Q: What does r2SCAN+D4 give for Li2YBiI6 (lithium yttrium bismuth iodide) [P21/m, No. 11]?
A: The ρ is 4.88 g/cc and the energy relative to competing phases is 49 meV/atom.